Computed values

low quartz (O2Si), Va_O–As_Si complex, total magnetic moment 1 μB for q = 0 and 0 μB for q = -1 by HISS → mass-weighted displacement ΔQ between the charge states (0/-1) 4.96 amu^½ Å, largest displacement of an atom between the charge states (0/-1) 0.45 Å
monoclinic HfO2, N_i–H_i complex, total magnetic moment 0 μB for q = 0 and 1 μB for q = -1 by r2SCAN (remark: one charge is never the lowest (negative U)) → mass-weighted displacement ΔQ between the charge states (0/-1) 3.96 amu^½ Å, largest displacement of an atom between the charge states (0/-1) 0.41 Å
β-Si3N4 (space group P63/m), Si on N's site next to a vacancy of N, on the N site with 3 Si neighbours at a mean 1.73 Å and the N site with 3 Si neighbours at a mean 1.74 Å, net spin 0 μB at charge +2 and 1 μB at charge +1, in a metastable form at charge +1 by HSE06 → mass-weighted displacement ΔQ between the charge states (+2/+1) 2.11 amu^½ Å, largest displacement of an atom between the charge states (+2/+1) 0.24 Å
diamond cubic Si (space group Fd-3m), Al on Si's site next to a vacancy of Si, net spin 1 μB at charge 0 and 2 μB at charge -1 by HSE06 (remark: the spin is unsure) → mass-weighted displacement ΔQ between the charge states (0/-1) 2.14 amu^½ Å, largest displacement of an atom between the charge states (0/-1) 0.28 Å
wurtzite GaN (space group P63mc), point defect N_i, total magnetic moment 1 μB for q = +2 and 2 μB for q = +1 by HSE06 → mass-weighted displacement ΔQ between the charge states (+2/+1) 2.46 amu^½ Å, largest displacement of an atom between the charge states (+2/+1) 0.20 Å
corundum (Al2O3), point defect Co_i, total magnetic moment 0 μB for q = -1 and 1 μB for q = -2 by r2SCAN (remark: one charge would lose its carrier to a band) → mass-weighted displacement ΔQ between the charge states (-1/-2) 7.93 amu^½ Å, largest displacement of an atom between the charge states (-1/-2) 0.84 Å
4H-CSi (space group P63mc), point defect O_C, at the h site of C, total magnetic moment 0 μ_B for q = +2 and 1 μ_B for q = +1 by DD-r2SCAN → mass-weighted displacement ΔQ between the charge states (+2/+1) 2.37 amu^½ Å, largest displacement of an atom between the charge states (+2/+1) 0.47 Å